Simulation summary

titanium nitride (TiN), N_i^{0}, 54-atom host supercell, Ti-rich regime / WC (remark: doubtful: it includes the strain energy of another functional's geometry) / formation energy E_f: 9.12 eV
R8 Ge (R-3), neutral Ge vacancy (site 2 of 2), 32-atom cell, from the pure elements / Tersoff (force field) (remark: doubtful: it relaxed to a cell whose proportions differ from the given one's by over 8%) / formation energy E_f: 2.21 eV